Calculated properties

Calculations on an O atom (bonded to 1 In and 3 Zn; 3.65 Å from the defect) at interstitial H (charge +1; as a hydroxyl; nearest metals Ga at 2.5 Å, Zn at 2.7 Å, Zn at 2.7 Å, In at 2.8 Å and Zn at 2.8 Å) in amorphous InGaZnO4 (cooled at 3 K/ps) with r2SCAN (remark: such values missed their lab check; a learned potential made the glass) yield a ¹⁷O C_Q of -1.76 MHz and a η (EFG) of 0.61.

With ωB97M-V/SMD//B3LYP-D4 with no outer waters, we obtain for the aqueous equilibrium [Pt(H2O)4]²⁺ + C2H2N3⁻ ⇌ [Pt(C2H3N3)(OH)(H2O)2]⁺ + H2O (ligand, in any protonation state: 1,2,4-triazole) (remark: this method missed its lab check; the method's mean absolute error on like measurements is 8.1 log units) a log10 of the association constant at 25 °C of 27.2 and a standard-state reaction Gibbs free energy (25 °C) of -155.2 kJ/mol.